| Crystal | Symmetry | System | Theory | Result |
|---|---|---|---|---|
| tungsten | No. 229 | Mo solute atom at the (110) surface, unreconstructed, with the step along [1-11], on the vicinal (5 4 -1) surface with terraces 11.6 Å wide, one Mo per 8.2 Å of step, with Mo as an adatom on the terrace | RPBE on rescaled PBEsol geometries | local magnetic moment on Mo 0.0 μ_B |
| TaB2 | P6/mmm | added Mo atom, having taken the site of one B, which it pushed off | DFT (r2SCAN) | local magnetic moment on Mo 0 μ_B; relaxation volume 27.9 Å³; shortest molybdenum-boron distance 2.01 Å |